Computed values

formula, symmetry, measured, functional, bulk resistivity at room temperature [μΩ cm]
ThS, Fm-3m, "resistivity = 20 μΩ cm (cubic, 293 K)", DFT (PBEsol), 7.0
LaYIrI, P-3m1, -, DFT (PBEsol), 51.7
Mg3In, R-3m, -, DFT (r2SCAN), 10.5
MgIr2Al, Fm-3m, -, DFT (r2SCAN), 2.1
La2Al2Br, P63/mmc, -, DFT (r2SCAN), 31.5
Mg2Pd5Zn3, Pmmm, -, DFT (r2SCAN), 4.5
hexagonal BaAu2H2, P-6m2, -, DFT (PBEsol), 34.0
tetragonal MgPd2Zn, P4/mmm, -, DFT (PBEsol), 4.0